Relaxed structures from a DFT study of AlHCl adsorbed on Al-terminated D023-ZrAl3(110)

They can include metastable forms and reference structures, such as a clean host or a free molecule. Learned potentials proposed many of the starting structures, and made any amorphous part.

A slab (Al67ClHZr18), relaxed in rev-vdW-DF2 with the first 48 atoms held:
87
Lattice="12.1265 0 0 -0.2084 12.1247 0 0 0 25" pbc="T T F"
Al 6.063 0 6
Al 0.993 1.01 6
Al 8.05 2.021 6
Al 2.979 3.031 6
Al 10.036 4.042 6
Al 4.966 5.052 6
Al -0.104 6.062 6
Al 6.952 7.073 6
Al 1.882 8.083 6
Al 8.938 9.094 6
Al 3.869 10.104 6
Al 10.925 11.114 6
Al 3.529 0.505 7.417
Zr 10.662 1.439 7.417
Zr 5.437 2.602 7.417
Al 0.444 3.537 7.417
Al 7.502 4.546 7.417
Zr 2.508 5.481 7.417
Zr 9.41 6.644 7.417
Al 4.416 7.579 7.417
Al 11.474 8.588 7.417
Zr 6.481 9.523 7.417
Zr 1.256 10.685 7.417
Al 8.389 11.62 7.417
Al 6.063 0 8.834
Al 0.993 1.01 8.834
Al 8.05 2.021 8.834
Al 2.979 3.031 8.834
Al 10.036 4.042 8.834
Al 4.966 5.052 8.834
Al -0.104 6.062 8.834
Al 6.952 7.073 8.834
Al 1.882 8.083 8.834
Al 8.938 9.094 8.834
Al 3.869 10.104 8.834
Al 10.925 11.114 8.834
Zr 3.451 0.581 10.25
Al 10.584 1.516 10.25
Al 5.515 2.525 10.25
Zr 0.522 3.46 10.25
Zr 7.423 4.623 10.25
Al 2.43 5.558 10.25
Al 9.488 6.567 10.25
Zr 4.495 7.502 10.25
Zr 11.396 8.665 10.25
Al 6.403 9.599 10.25
Al 1.334 10.608 10.25
Zr 8.467 11.543 10.25
Al 6.066 0.002 11.586
Al 8.047 2.019 11.585
Al 10.032 4.044 11.587
Al -0.101 6.06 11.582
Al 1.876 8.08 11.613
Al 3.869 10.099 11.575
Al 1.005 1.022 11.714
Al 2.971 3.014 11.709
Al 4.986 5.077 11.742
Al 6.941 7.061 11.721
Al 8.953 9.106 11.725
Al 10.915 11.098 11.722
Zr 10.648 1.442 13.049
Zr 2.481 5.48 13.036
Zr 5.432 2.61 13.066
Zr 9.414 6.635 13.063
Zr 6.477 9.534 13.05
Zr 1.272 10.685 13.052
Al 4.441 7.558 13.323
Al 3.473 0.562 13.387
Al 0.501 3.448 13.367
Al 7.443 4.613 13.405
Al 11.437 8.634 13.449
Al 8.456 11.556 13.421
Al 6.075 0.015 14.24
Al 8.048 2.023 14.243
Al 10.034 4.032 14.243
Al 11.994 6.028 14.226
Al 3.895 10.154 14.223
Al 1.915 8.198 14.384
Al 1.004 1.014 14.54
Al 2.993 2.993 14.537
Al 10.922 11.102 14.545
Al 4.972 5.062 14.593
Al 6.906 7.062 14.557
Al 8.948 9.101 14.551
Al 2.417 5.969 15.737
H 2.258 7.718 16.047
Cl 2.086 5.157 17.684

A slab (Al67ClHZr18), relaxed in rev-vdW-DF2 with the first 48 atoms held:
87
Lattice="12.1265 0 0 -0.2084 12.1247 0 0 0 25" pbc="T T F"
Al 6.063 0 6
Al 0.993 1.01 6
Al 8.05 2.021 6
Al 2.979 3.031 6
Al 10.036 4.042 6
Al 4.966 5.052 6
Al -0.104 6.062 6
Al 6.952 7.073 6
Al 1.882 8.083 6
Al 8.938 9.094 6
Al 3.869 10.104 6
Al 10.925 11.114 6
Al 3.529 0.505 7.417
Zr 10.662 1.439 7.417
Zr 5.437 2.602 7.417
Al 0.444 3.537 7.417
Al 7.502 4.546 7.417
Zr 2.508 5.481 7.417
Zr 9.41 6.644 7.417
Al 4.416 7.579 7.417
Al 11.474 8.588 7.417
Zr 6.481 9.523 7.417
Zr 1.256 10.685 7.417
Al 8.389 11.62 7.417
Al 6.063 0 8.834
Al 0.993 1.01 8.834
Al 8.05 2.021 8.834
Al 2.979 3.031 8.834
Al 10.036 4.042 8.834
Al 4.966 5.052 8.834
Al -0.104 6.062 8.834
Al 6.952 7.073 8.834
Al 1.882 8.083 8.834
Al 8.938 9.094 8.834
Al 3.869 10.104 8.834
Al 10.925 11.114 8.834
Zr 3.451 0.581 10.25
Al 10.584 1.516 10.25
Al 5.515 2.525 10.25
Zr 0.522 3.46 10.25
Zr 7.423 4.623 10.25
Al 2.43 5.558 10.25
Al 9.488 6.567 10.25
Zr 4.495 7.502 10.25
Zr 11.396 8.665 10.25
Al 6.403 9.599 10.25
Al 1.334 10.608 10.25
Zr 8.467 11.543 10.25
Al 6.053 0.002 11.589
Al 8.05 2.025 11.589
Al 10.034 4.04 11.587
Al -0.099 6.059 11.587
Al 1.886 8.086 11.592
Al 3.869 10.091 11.569
Al 1.009 1.032 11.736
Al 2.969 3.024 11.716
Al 4.979 5.068 11.725
Al 6.936 7.054 11.719
Al 8.938 9.095 11.695
Al 10.916 11.107 11.712
Zr 5.452 2.601 13.049
Zr 9.418 6.629 13.047
Zr 6.465 9.531 13.047
Zr 10.658 1.439 13.072
Zr 2.498 5.493 13.058
Zr 1.28 10.673 13.053
Al 3.477 0.585 13.35
Al 0.5 3.493 13.392
Al 7.439 4.61 13.41
Al 4.471 7.528 13.429
Al 11.378 8.675 13.372
Al 8.419 11.567 13.399
Al 6.057 0.012 14.246
Al 8.046 2.026 14.249
Al 10.036 4.034 14.243
Al 12.016 6.066 14.244
Al 1.865 8.054 14.242
Al 3.901 10.127 14.215
Al 0.982 1.051 14.548
Al 2.965 3.014 14.539
Al 4.975 5.062 14.548
Al 6.94 7.056 14.544
Al 8.907 9.078 14.492
Al 10.83 11.164 14.664
Al 1.022 10.518 15.769
H 11.396 10.723 16.247
Cl 1.931 10.3 17.685

A slab (Al67ClHZr18), relaxed in rev-vdW-DF2 with the first 48 atoms held:
87
Lattice="12.1265 0 0 -0.2084 12.1247 0 0 0 25" pbc="T T F"
Al 6.063 0 6
Al 0.993 1.01 6
Al 8.05 2.021 6
Al 2.979 3.031 6
Al 10.036 4.042 6
Al 4.966 5.052 6
Al -0.104 6.062 6
Al 6.952 7.073 6
Al 1.882 8.083 6
Al 8.938 9.094 6
Al 3.869 10.104 6
Al 10.925 11.114 6
Al 3.529 0.505 7.417
Zr 10.662 1.439 7.417
Zr 5.437 2.602 7.417
Al 0.444 3.537 7.417
Al 7.502 4.546 7.417
Zr 2.508 5.481 7.417
Zr 9.41 6.644 7.417
Al 4.416 7.579 7.417
Al 11.474 8.588 7.417
Zr 6.481 9.523 7.417
Zr 1.256 10.685 7.417
Al 8.389 11.62 7.417
Al 6.063 0 8.834
Al 0.993 1.01 8.834
Al 8.05 2.021 8.834
Al 2.979 3.031 8.834
Al 10.036 4.042 8.834
Al 4.966 5.052 8.834
Al -0.104 6.062 8.834
Al 6.952 7.073 8.834
Al 1.882 8.083 8.834
Al 8.938 9.094 8.834
Al 3.869 10.104 8.834
Al 10.925 11.114 8.834
Zr 3.451 0.581 10.25
Al 10.584 1.516 10.25
Al 5.515 2.525 10.25
Zr 0.522 3.46 10.25
Zr 7.423 4.623 10.25
Al 2.43 5.558 10.25
Al 9.488 6.567 10.25
Zr 4.495 7.502 10.25
Zr 11.396 8.665 10.25
Al 6.403 9.599 10.25
Al 1.334 10.608 10.25
Zr 8.467 11.543 10.25
Al 6.056 0 11.574
Al 8.049 2.023 11.584
Al 10.034 4.04 11.585
Al -0.104 6.061 11.584
Al 1.885 8.085 11.585
Al 3.868 10.092 11.611
Al 1.016 1.026 11.74
Al 2.967 3.017 11.72
Al 4.977 5.065 11.722
Al 6.935 7.062 11.721
Al 8.949 9.107 11.715
Al 10.912 11.105 11.714
Zr 5.447 2.601 13.049
Zr 1.274 10.648 13.05
Zr 10.663 1.44 13.06
Zr 2.498 5.479 13.06
Zr 9.411 6.633 13.051
Zr 6.476 9.54 13.05
Al 3.5 0.537 13.341
Al 0.511 3.469 13.412
Al 7.433 4.615 13.422
Al 4.454 7.557 13.424
Al 11.382 8.647 13.367
Al 8.441 11.571 13.373
Al 6.102 0.019 14.22
Al 8.055 2.031 14.238
Al 10.035 4.038 14.239
Al 12.009 6.049 14.241
Al 1.846 8.025 14.226
Al 3.945 10.149 14.371
Al 4.969 5.069 14.546
Al 6.931 7.077 14.544
Al 8.938 9.111 14.539
Al 10.878 11.141 14.534
Al 0.998 0.994 14.586
Al 2.97 2.986 14.554
Al 1.342 10.353 15.817
Cl 3.518 10.393 16.714
H 0.473 10.048 17.126

A slab (Al67ClHZr18), relaxed in rev-vdW-DF2 with the first 48 atoms held:
87
Lattice="12.1265 0 0 -0.2084 12.1247 0 0 0 25" pbc="T T F"
Al 6.063 0 6
Al 0.993 1.01 6
Al 8.05 2.021 6
Al 2.979 3.031 6
Al 10.036 4.042 6
Al 4.966 5.052 6
Al -0.104 6.062 6
Al 6.952 7.073 6
Al 1.882 8.083 6
Al 8.938 9.094 6
Al 3.869 10.104 6
Al 10.925 11.114 6
Al 3.529 0.505 7.417
Zr 10.662 1.439 7.417
Zr 5.437 2.602 7.417
Al 0.444 3.537 7.417
Al 7.502 4.546 7.417
Zr 2.508 5.481 7.417
Zr 9.41 6.644 7.417
Al 4.416 7.579 7.417
Al 11.474 8.588 7.417
Zr 6.481 9.523 7.417
Zr 1.256 10.685 7.417
Al 8.389 11.62 7.417
Al 6.063 0 8.834
Al 0.993 1.01 8.834
Al 8.05 2.021 8.834
Al 2.979 3.031 8.834
Al 10.036 4.042 8.834
Al 4.966 5.052 8.834
Al -0.104 6.062 8.834
Al 6.952 7.073 8.834
Al 1.882 8.083 8.834
Al 8.938 9.094 8.834
Al 3.869 10.104 8.834
Al 10.925 11.114 8.834
Zr 3.451 0.581 10.25
Al 10.584 1.516 10.25
Al 5.515 2.525 10.25
Zr 0.522 3.46 10.25
Zr 7.423 4.623 10.25
Al 2.43 5.558 10.25
Al 9.488 6.567 10.25
Zr 4.495 7.502 10.25
Zr 11.396 8.665 10.25
Al 6.403 9.599 10.25
Al 1.334 10.608 10.25
Zr 8.467 11.543 10.25
Al 6.066 0.002 11.587
Al 8.05 2.017 11.589
Al 10.047 4.04 11.589
Al -0.104 6.075 11.57
Al 1.879 8.08 11.591
Al 3.864 10.108 11.588
Al 1.003 1.017 11.717
Al 2.963 3.009 11.735
Al 4.976 5.06 11.712
Al 6.953 7.071 11.695
Al 8.955 9.112 11.72
Al 10.912 11.098 11.725
Zr 10.647 1.44 13.049
Zr 9.426 6.635 13.048
Zr 6.473 9.538 13.047
Zr 5.44 2.603 13.073
Zr 2.485 5.494 13.051
Zr 1.266 10.672 13.058
Al 3.472 0.548 13.393
Al 0.496 3.456 13.351
Al 7.47 4.6 13.398
Al 4.514 7.491 13.369
Al 11.42 8.637 13.429
Al 8.451 11.557 13.41
Al 6.063 0.008 14.243
Al 8.052 2.016 14.249
Al 10.042 4.029 14.246
Al 11.992 6.037 14.216
Al 1.899 8.111 14.241
Al 3.874 10.1 14.244
Al 1.007 1.026 14.539
Al 2.989 2.991 14.547
Al 6.984 7.089 14.493
Al 8.95 9.11 14.544
Al 10.915 11.103 14.548
Al 5.057 5.005 14.666
Al 2.734 5.644 15.767
H 4.484 5.442 16.247
Cl 1.835 5.877 17.685
